When CuAuSn [I4/mmm, No. 139] is calculated with r2SCAN meta-GGA, the B_0 is 104 GPa.